Calculated properties

monoclinic Sn$_6$SbTe$_3$S$_2$ (space group #12)
functional: r2SCAN+rVV10
DOS at the Fermi level (SOC included): 0.33 per eV per atom

tetragonal Ca$_2$PtGe$_2$ (space group #127)
functional: r2SCAN
DOS at the Fermi level (SOC included): 0.25 per eV per atom

Sc4Bi3As (space group Cmmm)
functional: r2SCAN+rVV10
DOS at the Fermi level (SOC included): 0.17 per eV per atom

tetragonal ScPd$_6$Bi (space group #123)
functional: r2SCAN
DOS at the Fermi level (SOC included): 0.24 per eV per atom

tetragonal ThBC (space group #91)
functional: r2SCAN
DOS at the Fermi level (SOC included): 0.32 per eV per atom

Pd7ZnSb2Te2 (space group I4/mmm)
functional: r2SCAN
DOS at the Fermi level (SOC included): 0.38 per eV per atom

tetragonal La$_2$Pt$_4$GeP$_3$ (space group #115)
functional: r2SCAN
DOS at the Fermi level (SOC included): 0.35 per eV per atom

tetragonal Sr$_4$RhAu (space group #123)
functional: r2SCAN
DOS at the Fermi level (SOC included): 0.17 per eV per atom

cubic Y$_{12}$Rh$_6$Bi (space group #204)
functional: r2SCAN
DOS at the Fermi level (SOC included): 0.70 per eV per atom

TbPdSb2 (space group P4/nmm)
functional: r2SCAN
DOS at the Fermi level (SOC included): 0.56 per eV per atom

tetragonal ScHfAu (space group #99)
functional: r2SCAN
DOS at the Fermi level (SOC included): 0.74 per eV per atom

orthorhombic Ag$_{14}$ZnSb (space group #38)
functional: r2SCAN
DOS at the Fermi level (SOC included): 0.24 per eV per atom